Simulation summary

Crystal, Symmetry, System, Functional, Remark, Result
tetragonal MoGe2, -, uniaxially strained by +1.6% along [110], N12-SX, -, DOS within ~0.2 eV of EF 0.065 states/eV per atom
VRu3 intermetallic, P63/mmc, +3.6% [0001]/[11-20] shear strain, r2SCAN meta-GGA, -, DOS within ~0.2 eV of EF 1.307 states/eV per atom; strain energy 5.618 meV/atom; shear stress 3.820 GPa
W2Co3PtNi2, Pmm2, -, OFR2, -, DOS within ~0.2 eV of EF 0.776 states/eV per atom
Lu3Ru2Zn4 intermetallic, C2/m, -, SG4, -, DOS within ~0.2 eV of EF 0.492 states/eV per atom
molybdenum carbide (Mo2C), I4/mcm, -, SG4, -, DOS within ~0.2 eV of EF 0.660 states/eV per atom
V3FeAl2C2, P3m1, -, SOGGA, -, DOS within ~0.2 eV of EF 0.498 states/eV per atom; spin polarization near the Fermi level -22.19 %; maximum local spin moment 1.537 Bohr magnetons
monoclinic NbTe2, C2/m, "+2.25% uniaxial strain along [010], other dimensions held", TASK, -, DOS within ~0.2 eV of EF 0.397 states/eV per atom
Hf4PtPd intermetallic, P4/mmm, "(001) in-plane biaxial strain of +1.5%, no out-of-plane cell relaxation", DFT (PBEsol), -, DOS within ~0.2 eV of EF 0.540 states/eV per atom; strain energy 9.079 meV/atom; mean in-plane normal stress in the tension-positive convention 5.179 GPa
Cr3HfC2N2, R-3m, -, r2SCAN meta-GGA, not the ground state, DOS within ~0.2 eV of EF 0.537 states/eV per atom; spin polarization near the Fermi level 83.13 %; maximum local spin moment 2.583 Bohr magnetons
VTaSSe3, P3m1, using the TaSnSSe3 cell parameters, BEEF-vdW, -, DOS within ~0.2 eV of EF 0.710 states/eV per atom; spin polarization near the Fermi level 42.83 %; maximum local spin moment 1.350 Bohr magnetons
TiRu3, Pm-3m, -, r2SCAN+SOC, -, DOS within ~0.2 eV of EF 1.097 states/eV per atom; Fermi-surface average of vF 4.542 10⁵ m/s
manganese rhodium cobalt silicide (MnRhCoSi), F-43m, (001) in-plane biaxial strain of -1%, HSE06 hybrid DFT, -, DOS within ~0.2 eV of EF 0.211 states/eV per atom; spin polarization near the Fermi level 65.23 %; maximum local spin moment 3.756 Bohr magnetons
NiPd2Fe intermetallic, P4/mmm, "(001) in-plane biaxial strain of +2%, no out-of-plane cell relaxation", DFT (PBEsol), -, DOS within ~0.2 eV of EF 0.853 states/eV per atom; Fermi-surface average of vF 2.758 10⁵ m/s; spin polarization near the Fermi level -65.24 %; maximum local spin moment 3.187 Bohr magnetons; magnetocrystalline anisotropy energy (positive for an easy axis) -0.043 meV/atom; Ku -0.512 MJ/m³
Pt3Al, Pm-3m, -, DFT (PBEsol), -, DOS within ~0.2 eV of EF 0.657 states/eV per atom; Fermi-surface average of vF 3.867 10⁵ m/s
CoAgRu6 intermetallic, P2/m, -, AM05, -, DOS within ~0.2 eV of EF 1.112 states/eV per atom; spin polarization near the Fermi level -17.15 %; maximum local spin moment 1.433 Bohr magnetons
Pd3IrGe4, C2/m, -, AM05, -, DOS within ~0.2 eV of EF 0.321 states/eV per atom
YSc2Pd3 intermetallic, P4/mmm, 5 GPa, mTASK, -, DOS within ~0.2 eV of EF 0.524 states/eV per atom
titanium vanadium silicide (TiVSi), P4/nmm, -, HISS, -, DOS within ~0.2 eV of EF 0.412 states/eV per atom
TaZnAl2 intermetallic, P4/mmm, -, DFT (PBEsol), -, DOS within ~0.2 eV of EF 0.453 states/eV per atom; Fermi-surface average of vF 5.874 10⁵ m/s
VPd3 intermetallic, P63/mmc, (0001) in-plane biaxial strain of +0.75%, rVV10, -, DOS within ~0.2 eV of EF 0.837 states/eV per atom; spin polarization near the Fermi level 66.95 %; maximum local spin moment 1.087 Bohr magnetons; magnetocrystalline anisotropy energy (positive for an easy axis) -0.092 meV/atom; Ku -0.967 MJ/m³; orbital contribution to the magnetic moment of the most magnetic element 0.002 Bohr magnetons
1T-PtSe2, P-3m1, +1.12% shear strain between [1-100] and [11-20], r2SCAN+D3(BJ), -, DOS within ~0.2 eV of EF 0.159 states/eV per atom; Fermi-surface average of vF 3.388 10⁵ m/s; strain energy 0.516 meV/atom; shear stress 0.705 GPa
Ca2MgAg4Al3 intermetallic, P-4m2, -, r2SCAN meta-GGA, -, DOS within ~0.2 eV of EF 0.442 states/eV per atom
Sn6SiGe3, Imm2, 0.5 GPa, DFT (PBEsol), -, DOS within ~0.2 eV of EF 0.109 states/eV per atom
B2 AlPd, Pm-3m, uniaxially strained by -0.5% along [111], HSE06 hybrid DFT, -, DOS within ~0.2 eV of EF 0.258 states/eV per atom; Fermi-surface average of vF 12.74 10⁵ m/s; strain energy 0.210 meV/atom; stress along the uniaxial loading direction (positive for tension) -0.926 GPa
Sc4BiS3, I4/mmm, -2% uniaxial strain along [110], MS0, -, DOS within ~0.2 eV of EF 0.466 states/eV per atom
Ta2Ag intermetallic, Fmmm, -, DFT (PBEsol), -, DOS within ~0.2 eV of EF 0.672 states/eV per atom; Fermi-surface average of vF 4.555 10⁵ m/s
MnCoAl intermetallic, I4mm, -, DFT (PBEsol), -, DOS within ~0.2 eV of EF 0.993 states/eV per atom; Fermi-surface average of vF 2.011 10⁵ m/s; spin polarization near the Fermi level 40.40 %; Voigt–Reuss–Hill shear modulus 87.89 GPa; polycrystalline Young's modulus (Hill) 222.2 GPa; elastic modulus C11 238.4 GPa
Ir3NiCu2, P4mm, -, PBEsol+SOC, -, DOS within ~0.2 eV of EF 0.935 states/eV per atom
Mn8Ga intermetallic, I4/mmm, -, r2SCAN meta-GGA, "doubtful: a missing or small moment may come from starting with too little spin, or none", DOS within ~0.2 eV of EF 1.009 states/eV per atom
Sc2NiCu2, I4/mmm, -, vdW-DF-cx, -, DOS within ~0.2 eV of EF 0.507 states/eV per atom
Co3NiGe4, C2/m, -, r2SCAN+rVV10, -, DOS within ~0.2 eV of EF 0.442 states/eV per atom
Cu5Zn2Ga intermetallic, I4/mmm, "under uniaxial strain of +3.6% in the [110] direction, other dimensions fixed", DFT (PBEsol), -, DOS within ~0.2 eV of EF 0.289 states/eV per atom; strain energy 8.876 meV/atom; stress along the uniaxial loading direction (positive for tension) 6.480 GPa